Simulation summary

1. ordered Cd0.75Hg0.25S in Pm, #6: HSE (remark: doubtful: it includes the strain energy of another functional's geometry) energy of mixing from CdS and HgS in the R3m structure 0.366 meV/atom
2. Cd5 Hg7 S12 in Pm, #6: MS0 (remark: doubtful: it includes the strain energy of another functional's geometry) energy of mixing from CdS and HgS in the R3m structure 2.523 meV/atom
3. CdHg11S12 in Pm: GGA-PBEsol energy of mixing from CdS and HgS in the R3m structure 0.826 meV/atom